Computed values

When matlockite-type CeOBr is calculated with PBEsol, the largest atomic spin magnetic moment is 0.872 μ_B.
When hexagonal CdRbP in #194 is calculated with r2SCAN+rVV10+SOC, the directionally averaged hole effective mass (harmonic mean) is 0.135 m_e.
When orthorhombic AuAsS in #62 is calculated with PBEsol, the elastic-constant Debye temperature TD is 132.7 K.
When Mo3WO12 in Cm is calculated with PET-MAD-S 1.6 (machine-learned potential), the highest Γ-point phonon frequency of the simulation cell is 995.4 cm^-1.